Calculated properties

Si, O-Zn pair (O_i–Zn_Si), minimum-energy configuration at every charge state
functional: HSE06
remark: a charge isn't stable at this strain
Fermi level above EV at which the stable charge state changes between 0 and -1, for a hydrostatic volume change of -1.5%: 1.032 eV
ε(0/-1) − E_VBM at -2% (001) biaxial strain, lowest-energy orientation: 1.147 eV
thermodynamic transition level (0/-1) relative to the valence band maximum, uniaxial stress along [110] giving -1% strain, energetically preferred orientation: 1.055 eV

monoclinic HfO2, vacancy-Al pair (V_O–Al_Hf), minimum-energy configuration at every charge state
functional: HSE06
remark: the supercell may bias an open shell's anisotropy; it may have changed its form; not checked against measurements
Fermi level above EV at which the stable charge state changes between +1 and 0, for a hydrostatic volume change of -1.5%: 4.325 eV

α-Al2O3 (space group R-3c), Sb on Al's site, in its lowest form at each charge
functional: HSE06
remark: the supercell may bias an open shell's anisotropy; not checked against measurements
Fermi level above EV at which the stable charge state changes between 0 and -1, for a hydrostatic volume change of -1.5%: 6.917 eV
Fermi level above EV at which the stable charge state changes between 0 and -1, for a hydrostatic volume change of +1.5%: 6.728 eV
ε(0/-1) − E_VBM at -2% biaxial (001) strain: 6.924 eV
ε(0/-1) − E_VBM at +2% biaxial (001) strain: 6.480 eV
thermodynamic transition level ε(0/-1) relative to the valence band maximum, uniaxial stress along [100] giving -1% strain: 6.840 eV
thermodynamic transition level ε(0/-1) relative to the valence band maximum, uniaxial stress along [100] giving +1% strain: 6.762 eV

4H-SiC, N-F pair (N_C–F_C), minimum-energy configuration at every charge state
functional: HSE06
remark: the pair may not be bound; not checked against measurements
Fermi level above EV at which the stable charge state changes between +2 and 0, for a hydrostatic volume change of -1.5%: 2.277 eV
Fermi level above EV at which the stable charge state changes between +2 and 0, for a hydrostatic volume change of +1.5%: 2.197 eV
ε(+2/0) − E_VBM at -2% biaxial (001) strain: 2.119 eV
ε(+2/0) − E_VBM at +2% biaxial (001) strain: 2.198 eV
thermodynamic transition level (+2/0) relative to the valence band maximum, uniaxial stress along [100] giving -1% strain, energetically preferred orientation: 2.167 eV
thermodynamic transition level (+2/0) relative to the valence band maximum, uniaxial stress along [100] giving +1% strain, energetically preferred orientation: 2.216 eV